Calculated properties

monoclinic PoCl (space group C2/m, no. 12), +2.25% biaxial strain parallel to (001)
functional: HLE17
theoretical band gap: 0.71 eV

cubic BiPb₄Au₄Sb₃ (space group P-43m, no. 215)
functional: HSE06
theoretical band gap: 0.00 eV

MoPt2Au2 (space group P-3m1)
functional: r2SCAN
theoretical band gap: 0.00 eV

hexagonal ZnTe (space group P6₄22, no. 181)
functional: SOGGA11-X
theoretical band gap: 2.86 eV
lab value: ZnTe (phase not stated): band gap = 2.26 eV (300 K, direct; zincblende and wurtzite not distinguished)

MgSn4Se5 (space group R-3m), -1% biaxial strain in the (0001) plane
functional: PBEsol
theoretical band gap: 0.00 eV

trigonal GaBP₂ (space group P3m1, no. 156), uniaxial strain ε = -1% along [1-100]
functional: LDA
theoretical band gap: 0.16 eV

Zr2TiSSe5 (space group Cm), at 0.5 GPa
functional: LDA
theoretical band gap: 0.00 eV

monoclinic Hf₂ScLuGe₈ (space group Cm, no. 8)
functional: HSE12s
theoretical band gap: 0.00 eV